Task: estimate the r2SCAN result for triclinic iridium ditelluride (space group P$\bar{1}$, triclinic).
Answer: density of states within about 0.4 eV of the Fermi energy 0.390 states/eV per atom

Q: What does rVV10 give for TaPdTe2 (space group P21/c)?
A: The density of states within about 0.4 eV of the Fermi energy is 0.451 states/eV per atom, the Voigt–Reuss–Hill shear modulus is 17.01 GPa, the modulus of elasticity (Hill average) is 45.09 GPa and the Poisson's ratio (Voigt–Reuss–Hill average) is 0.325.

Q: What does WC give for Ni$_2$B (dinickel boride) (space group I4/mcm, tetragonal)?
A: The density of states within about 0.4 eV of the Fermi energy is 0.666 states/eV per atom.

Q: What does LDA give for an Ir atom occupying an Al lattice site in B2 cobalt aluminide (site fraction 1/16)?
A: The density of states within about 0.4 eV of the Fermi energy is 0.692 states/eV per atom.

Task: estimate the HSE12s result for the neutral O interstitial in Sr$_4$Zn (space group I4/mmm, tetragonal) (calculated in a cell of 25 atoms).
Answer: density of states within about 0.4 eV of the Fermi energy 0.916 states/eV per atom

Q: What does r2SCAN+rVV10 give for V$_5$S$_4$ (space group I4/m, tetragonal)?
A: The density of states within about 0.4 eV of the Fermi energy is 0.593 states/eV per atom.

Q: What does HSE06 give for a neutral Ir-on-Co antisite in W2IrCo (space group P4/mmm) (32-atom cell)?
A: The density of states within about 0.4 eV of the Fermi energy is 0.367 states/eV per atom.

Q: What does HSE06 give for MnFe$_5$ (space group P6/mmm, hexagonal)?
A: The density of states within about 0.4 eV of the Fermi energy is 0.884 states/eV per atom, the Voigt–Reuss–Hill shear modulus is 176.4 GPa, the modulus of elasticity (Hill average) is 449.6 GPa, the C$_{11}$ is 630.3 GPa, the C$_{12}$ is 242.4 GPa and the C$_{13}$ is 163.0 GPa.

Q: What does PBEsol give for a neutral Ru monovacancy (site 2 of 3) in WMoRu$_4$Ir$_2$ (space group Amm2, orthorhombic) (calculated in a cell of 32 atoms)?
A: The density of states within about 0.4 eV of the Fermi energy is 0.735 states/eV per atom.

Q: What does HSE06 give for HfTi$_4$NbN$_6$ (space group Pm, monoclinic)?
A: The density of states within about 0.4 eV of the Fermi energy is 0.303 states/eV per atom.

Task: estimate the PBEsol result for Sc$_4$Ni$_3$In (space group C2/m, monoclinic).
Answer: density of states within about 0.4 eV of the Fermi energy 0.710 states/eV per atom

Task: estimate the r2SCAN+D3(BJ)-ATM+SOC result for a neutral Pt-on-Bi antisite in PtBiSb (space group P2$_1$3, cubic) (calculated in a cell of 24 atoms).
Answer: density of states within about 0.4 eV of the Fermi energy 0.329 states/eV per atom

Task: estimate the PBEsol result for Ba$_3$Ga$_2$ (space group P4/mbm, tetragonal).
Answer: density of states within about 0.4 eV of the Fermi energy 1.234 states/eV per atom

Q: What does mBEEF give for Zr2Fe3Ni (space group R-3m) (remark: not the ground state)?
A: The density of states within about 0.4 eV of the Fermi energy is 0.929 states/eV per atom, the degree of spin polarisation around E$_F$ is -41.99 % and the maximum spin magnetic moment on a single atom is 2.042 μ_B.

Task: estimate the MS0 result for Cr$_4$InGeC$_2$ (space group P$\bar{6}$m2, hexagonal).
Answer: density of states within about 0.4 eV of the Fermi energy 0.772 states/eV per atom

Task: estimate the rev-vdW-DF2 result for a P atom occupying a Se lattice site in Ta$_2$Se (space group P4/nmm, tetragonal) (site fraction 1/8).
Answer: density of states within about 0.4 eV of the Fermi energy 0.539 states/eV per atom